Calculations on an O atom (neighbours Zn at 1.88 Å (which has 4 O), Zn at 1.89 Å (3 O), In at 2.18 Å (6 O); 2.64 Å from the defect) at interstitial H (charge -1; as H on metal; nearest metals Ga at 1.6 Å, Zn at 1.8 Å, Zn at 2.9 Å, Zn at 3.2 Å and Zn at 3.3 Å) in amorphous InGaZnO₄ with LAK on r²SCAN geometries (remark: such values missed their lab check; a learned potential made the glass; the structure isn't a minimum in HSE06; usually not the lowest form at this charge) yield a ¹⁷O quadrupole coupling C_Q (eQV_zz/h) of 3.86 MHz and an asymmetry parameter η of the electric field gradient tensor of 0.18.